Simulation summary

BiSc2As [R-3m] by hybrid DFT (HSE06) (remark: doubtful: it includes the strain energy of another functional's geometry) -> ΔHf -1.2 eV atom⁻¹
CsBrI2 [R-3m] by DFT (r2SCAN) -> ΔHf -1.1 eV atom⁻¹